{"formula": "rhombohedral GeLa2MgO6", "sg": "R-3, rhombohedral", "case": "electrons in the conduction band", "xc": "HSE06 with spin–orbit coupling", "Seebeck coefficient at 900 K (doping 1e+18 per cm³) [μV/K]": -704, "Seebeck coefficient at 900 K (doping 1e+19 per cm³) [μV/K]": -506, "Seebeck coefficient at 900 K (doping 1e+20 per cm³) [μV/K]": -308, "Seebeck coefficient at 900 K (doping 1e+21 per cm³) [μV/K]": -126}
{"formula": "half-Heusler GePtTi", "case": "p-type conduction", "xc": "HSE06 with spin–orbit coupling", "Seebeck coefficient at 900 K (doping 1e+18 per cm³) [μV/K]": 747, "Seebeck coefficient at 900 K (doping 1e+19 per cm³) [μV/K]": 552, "Seebeck coefficient at 900 K (doping 1e+20 per cm³) [μV/K]": 356, "Seebeck coefficient at 900 K (doping 1e+21 per cm³) [μV/K]": 176}